rhombohedral magnesium tin sulfide (Mg2Sn3S5) (R-3m, No. 166); GGA-PBEsol; B_0 65 GPa